Simulation summary

trigonal Pb₂CdI₆ (space group No. 162), at 6 GPa by DFT-LDA (remark: without LO-TO splitting) => highest zone-center phonon 154 cm⁻¹
Mg3GeN (space group Pm-3m) by r2SCAN meta-GGA => formation energy -0.52 eV per atom
tetragonal Mn₂FeAl₃ (space group No. 123) by PBEsol+SOC => magnetic moment 0.69 μB per atom
rhombohedral NaScBi₂O₆ (space group No. 146), biaxial ε∥ = -3%, (0001) plane by r²SCAN+D3(BJ) => static dielectric constant 19.7
LaY2CuO6 (space group Pm) by GGA-PBEsol => volume 13.2 Å³ per atom
orthorhombic ordered Cd₀.₅Hg₀.₅S (space group No. 26) by PET-OMat-S (machine-learned potential) (remark: without LO-TO splitting) => highest zone-center phonon 275 cm⁻¹
trigonal TiSnTaSe₆ (space group No. 156) by HSE06+D3(BJ) => formation energy -0.83 eV per atom
K5BrI4 (space group I4/mmm) by PBEsol+D3(BJ) => formation energy -2.00 eV per atom